DFT results

[PBE0-D3(BJ)/SMD//B3LYP-D4] splitting of the germanium–hydrogen bond of Ge(SiH3)2F–H (a cluster mimicking SiGe) by solvent water, extra explicit H2O: 3, medium: pure water, mechanism: associative (remark: this method missed its lab check; the change with temperature is unreliable; ωB97M-V's barriers for Ge and SiGe are far above those from measured etch rates): log10 of the per-bond transition state theory rate in s⁻¹ at 80 °C in pure H2O = -6.5, log10 of the per-bond transition state theory rate in s⁻¹ at 160 °C in pure H2O = -4.5
[optB88-vdW//rev-vdW-DF2] SiO adsorbed on Rh(111) (remark: the same calculation in rev-vdW-DF2 missed its lab check): Ead (negative = bound) = -2.81 eV, formation energy taking H2O(g), SiH4(g) and H2(g) as reference states = -1.59 eV
[PBEsol] ZrO2 + 12.5 at.% Cr (cation basis), orthorhombic Pbca, antipolar, with 3.12% of O sites empty to balance the dopant charge, fully relaxed, single Zr28Cr4O62 SQS (remark: not checked against measurements): total energy difference with respect to the polar Pca2_1 polymorph = -0.1 meV per formula unit
[r²SCAN ΔSCF] amorphous ternary oxide containing indium and zinc in a mole ratio of 1 to 3, In atom (with a share of the trapped electrons; neighbours O at 2.05, 2.12, 2.14 and 2.41 Å; nearest metal Zn at 2.90 Å; 1.98 Å from the defect) at an O vacancy (charge 0; the missing O was bonded to 1 In and 3 Zn; nearest metals Zn at 1.7 Å, Zn at 1.8 Å, In at 2.0 Å, Zn at 2.4 Å and In at 3.3 Å) (remark: not checked against measurements; a learned potential made the glass): In 3d XPS binding energy shift vs. the mean over In atoms in the defect-free film = -0.05 eV